Calculations on the gas-phase reaction CH3CH2OH + Si(CH3)(OSiH3)3 → CH4 + Si(OSiH3)3(OCH2CH3) (second reactant: a molecular model of a methyl; surface modeled: a low-k organosilicate) with ωB97X-D3(BJ) yield a reaction entropy at 298 K and 1 bar of -25.2 J/(mol K) and a zero-point contribution to the reaction enthalpy of -2.0 kJ/mol.
With ωB97M-V//r²SCAN+rVV10, we obtain for bare m-HfO2(001) with adsorbed SiH4 (coverage 0.95 per nm², reacted: split into SiH3 (on Hf and O) and H (on Hf), 1 Si-H bond opened) (remark: not checked against measurements; the surface is metastable, as it has a lower form; other products may be lower) a reactive adsorption energy from the gas (negative if exothermic) of -2.03 eV.